{"compound": "V₂FePtN", "space_group": "P4/mmm, #123", "method": "r2SCAN", "ρλ along the worst axis [×10⁻¹⁶ Ω m²]": 10.0, "degree of spin polarization of the current [%]": 24}
{"compound": "YAg₈Al₄", "space_group": "I4/mmm, #139", "method": "r2SCAN", "ρλ along the worst axis [×10⁻¹⁶ Ω m²]": 17.0}
{"compound": "La₁₁In₉Al₄", "space_group": "Cmmm, #65", "method": "r2SCAN", "ρλ along the worst axis [×10⁻¹⁶ Ω m²]": 62.0}
{"compound": "Ag₅Zn₂Al", "space_group": "Pbam, #55", "method": "r2SCAN", "ρλ along the worst axis [×10⁻¹⁶ Ω m²]": 11.6}